Calculated properties

According to GW (G0W0 from PBE), SnPbSSe (space group R3m) has a theoretical direct band gap of 0.234 eV.
At the GFN1-xTB (tight binding) level, GeSi2N4 (space group Pm) (+1% biaxial strain in the (001) plane) shows a hole effective mass m_h* harmonically averaged over directions of 1.994 m₀, a strain-induced change in total energy of 2.179 meV atom⁻¹ and a mean in-plane stress σ_∥ (positive = tensile) of 2.994 GPa.